Computed values

* BaSrRu2O8 (R-3): DFT-r2SCAN m*_DOS (electrons) 15 mₑ, electron effective density of states (Nc) at room temperature 1.4e+21 per cm³, energy offset of the next same-spin conduction band 0.00 eV, valence-band hole effective mass 21 mₑ, hole DOS mass mdh 18 mₑ, effective density of states in the valence band at room temperature 2e+21 per cm³
* CrMoV2 (F-43m): DFT-r2SCAN formation enthalpy 0.00 eV atom⁻¹
* K2SiS4 (C2/m): r2SCAN+rVV10 shifted to the HSE06 gap long-wavelength refractive index 2.00, electronic dielectric constant 4.00, index of refraction at 589 nm 2.07, long-wavelength refractive-index anisotropy 0.282, birefringence Δn at 589 nm 0.332, Abbe coefficient 19
* Sn4Pt2Mn (R-3m): DFT-r2SCAN ρλ product along the least favorable axis 96.3 ×10⁻¹⁶ Ω m²